First-principles data

tetragonal (P42/nmc) Hf0.5Zr0.5O2 with Ga on 6.25% of the cation sites and compensating vacancies on 1.56% of the O sites, clamped to the polar phase's (111) plane at +1% biaxial strain, in its own lowest orientation, one quasi-random Hf15Zr15Ga2O63 cell / DFT (PBEsol) (remark: the same calculation in r2SCAN+rVV10 missed its lab check; the tetragonal cell is distorted, and is tetragonal only on average) / ΔE relative to the polar Pca2_1 film: 12.1 meV per formula unit
Gd-doped, O-deficient tetragonal ZrO2 (P42/nmc) with Gd on 6.25% of cation sites and compensating vacancies on 1.56% of O sites, clamped to the polar phase's (001) plane at -3% biaxial strain, in its own lowest orientation, one quasi-random Zr30Gd2O63 cell / DFT (PBEsol) (remark: the same calculation in r2SCAN+rVV10 missed its lab check) / ΔE relative to the polar Pca2_1 film: -36.3 meV per formula unit
Y-doped polar orthorhombic Hf0.5Zr0.5O2 (Pca2₁) with Y on 6.25% of cation sites and charge-compensating vacancies on 1.56% of O sites, clamped to the polar phase's (001) plane at 0% biaxial strain, in its own lowest orientation, one quasi-random Hf15Zr15Y2O63 cell / DFT-LDA (remark: not checked against measurements) / ΔE relative to the polar Pca2_1 film: 0.0 meV per formula unit
monoclinic HfO2, space group P21/c, doped with calcium (3.12% of cation sites) and containing 1.56% compensating oxygen vacancies, clamped to the polar phase's (001) plane at -2% biaxial strain, in its own lowest orientation, one quasi-random Hf31CaO63 cell / HSE06 on r2SCAN+rVV10 geometries (remark: not checked against measurements) / ΔE relative to the polar Pca2_1 film: -47.1 meV per formula unit
polar orthorhombic (Pca21) HfO2, clamped to the polar phase's (101) plane at +1% biaxial strain, in its own lowest orientation / HSE06 on r2SCAN+rVV10 geometries (remark: not checked against measurements) / ΔE relative to the polar Pca2_1 film: -0.4 meV per formula unit
polar orthorhombic (Pca21) HfO2 with Ba on 3.12% of the cation sites and compensating vacancies on 1.56% of the O sites, clamped to the polar phase's (001) plane at -1% biaxial strain, in its own lowest orientation, one quasi-random Hf31BaO63 cell / r2SCAN+rVV10 (remark: not checked against measurements) / ΔE relative to the polar Pca2_1 film: 0.0 meV per formula unit
polar orthorhombic (Pca21) HfO2 with Al on 6.25% of the cation sites and compensating vacancies on 1.56% of the O sites, clamped to the polar phase's (001) plane at 0% biaxial strain, in its own lowest orientation, one quasi-random Hf30Al2O63 cell / HSE06 on r2SCAN+rVV10 geometries (remark: not checked against measurements) / ΔE relative to the polar Pca2_1 film: 0.0 meV per formula unit
antipolar orthorhombic (Pbca) ZrO2 with Sc on 6.25% of the cation sites and compensating vacancies on 1.56% of the O sites, clamped to the polar phase's (111) plane at +3% biaxial strain, in its own lowest orientation, one quasi-random Zr30Sc2O63 cell / r2SCAN+rVV10 (remark: not checked against measurements; the polar phase is strongly distorted) / ΔE relative to the polar Pca2_1 film: 6.7 meV per formula unit
orthorhombic antipolar polymorph of Hf0.5Zr0.5O2 with Pbca symmetry, clamped to the polar phase's (001) plane at 0% biaxial strain, in its own lowest orientation, one quasi-random Hf16Zr16O64 cell / r2SCAN+rVV10 (remark: not checked against measurements) / ΔE relative to the polar Pca2_1 film: -15.9 meV per formula unit
Mg-doped polar orthorhombic ZrO2 (Pca2₁) with Mg on 3.12% of cation sites and charge-compensating vacancies on 1.56% of O sites, clamped to the polar phase's (001) plane at -2% biaxial strain, in its own lowest orientation, one quasi-random Zr31MgO63 cell / HSE06 on r2SCAN+rVV10 geometries (remark: not checked against measurements) / ΔE relative to the polar Pca2_1 film: -21.8 meV per formula unit
tetragonal (P42/nmc) HfO2 with Ce on 6.25% of the cation sites, clamped to the polar phase's (001) plane at 0% biaxial strain, in its own lowest orientation, one quasi-random Hf30Ce2O64 cell / DFT (PBEsol) (remark: the same calculation in r2SCAN+rVV10 missed its lab check) / ΔE relative to the polar Pca2_1 film: 65.4 meV per formula unit
tetragonal (P42/nmc) HfO2 with Si on 6.25% of the cation sites, clamped to the polar phase's (111) plane at 0% biaxial strain, in its own lowest orientation, one quasi-random Hf30Si2O64 cell / DFT-LDA (remark: the same calculation in r2SCAN+rVV10 missed its lab check; the tetragonal cell is distorted, and is tetragonal only on average) / ΔE relative to the polar Pca2_1 film: -8.7 meV per formula unit
tetragonal (P42/nmc) Hf0.5Zr0.5O2 with La on 6.25% of the cation sites and compensating vacancies on 1.56% of the O sites, clamped to the polar phase's (001) plane at -2% biaxial strain, in its own lowest orientation, one quasi-random Hf15Zr15La2O63 cell / DFT-LDA (remark: the same calculation in r2SCAN+rVV10 missed its lab check) / ΔE relative to the polar Pca2_1 film: -0.2 meV per formula unit
Sr-doped polar orthorhombic HfO2 (Pca2₁) with Sr on 3.12% of cation sites and charge-compensating vacancies on 1.56% of O sites, clamped to the polar phase's (001) plane at -1% biaxial strain, in its own lowest orientation, one quasi-random Hf31SrO63 cell / HSE06 on r2SCAN+rVV10 geometries (remark: not checked against measurements) / ΔE relative to the polar Pca2_1 film: 0.0 meV per formula unit
vacancy-compensated Al-doped Hf0.5Zr0.5O2 in the antipolar Pbca structure, 6.25% Al on cation sites, 1.56% V_O on O sites, clamped to the polar phase's (111) plane at +2% biaxial strain, in its own lowest orientation, one quasi-random Hf15Zr15Al2O63 cell / r2SCAN meta-GGA (remark: not checked against measurements) / ΔE relative to the polar Pca2_1 film: 14.8 meV per formula unit
polar orthorhombic (Pca21) HfO2 with Mg on 3.12% of the cation sites and compensating vacancies on 1.56% of the O sites, clamped to the polar phase's (001) plane at -1% biaxial strain, in its own lowest orientation, one quasi-random Hf31MgO63 cell / DFT-LDA (remark: not checked against measurements) / ΔE relative to the polar Pca2_1 film: 0.0 meV per formula unit
Ti-substituted Hf0.5Zr0.5O2 (monoclinic, P21/c) with a Ti cation fraction of 6.25%, clamped to the polar phase's (111) plane at +1% biaxial strain, in its own lowest orientation, one quasi-random Hf15Zr15Ti2O64 cell / HSE06 on r2SCAN+rVV10 geometries (remark: not checked against measurements) / ΔE relative to the polar Pca2_1 film: 28.2 meV per formula unit
antipolar orthorhombic (Pbca) ZrO2 with Ba on 3.12% of the cation sites and compensating vacancies on 1.56% of the O sites, clamped to the polar phase's (111) plane at -1% biaxial strain, in its own lowest orientation, one quasi-random Zr31BaO63 cell / r2SCAN meta-GGA (remark: not checked against measurements) / ΔE relative to the polar Pca2_1 film: -16.6 meV per formula unit
tetragonal (P42/nmc) ZrO2 with Ti on 6.25% of the cation sites, clamped to the polar phase's (111) plane at -2% biaxial strain, in its own lowest orientation, one quasi-random Zr30Ti2O64 cell / DFT (PBEsol) (remark: the same calculation in r2SCAN+rVV10 missed its lab check) / ΔE relative to the polar Pca2_1 film: -4.9 meV per formula unit
monoclinic ZrO2 (P21/c), clamped to the polar phase's (001) plane at -1% biaxial strain, in its own lowest orientation / r2SCAN+rVV10 (remark: not checked against measurements) / ΔE relative to the polar Pca2_1 film: -27.6 meV per formula unit
tetragonal P42/nmc ZrO2 with Ge substituting 6.25% of the cations, clamped to the polar phase's (111) plane at +1% biaxial strain, in its own lowest orientation, one quasi-random Zr30Ge2O64 cell / r2SCAN+rVV10 (remark: this method missed its lab check) / ΔE relative to the polar Pca2_1 film: -15.6 meV per formula unit
tetragonal P42/nmc Hf0.5Zr0.5O2 with Si substituting 6.25% of the cations, clamped to the polar phase's (001) plane at -3% biaxial strain, in its own lowest orientation, one quasi-random Hf15Zr15Si2O64 cell / DFT-LDA (remark: the same calculation in r2SCAN+rVV10 missed its lab check; the tetragonal cell is distorted, and is tetragonal only on average) / ΔE relative to the polar Pca2_1 film: -55.3 meV per formula unit
Ce-substituted Hf0.5Zr0.5O2 (monoclinic, P21/c) with a Ce cation fraction of 6.25%, clamped to the polar phase's (001) plane at +2% biaxial strain, in its own lowest orientation, one quasi-random Hf15Zr15Ce2O64 cell / DFT-LDA (remark: not checked against measurements) / ΔE relative to the polar Pca2_1 film: -61.7 meV per formula unit
monoclinic (P21/c) Hf0.5Zr0.5O2 with Ca on 3.12% of the cation sites and compensating vacancies on 1.56% of the O sites, clamped to the polar phase's (111) plane at +1% biaxial strain, in its own lowest orientation, one quasi-random Zr16Hf15CaO63 cell / r2SCAN+rVV10 (remark: not checked against measurements) / ΔE relative to the polar Pca2_1 film: 28.7 meV per formula unit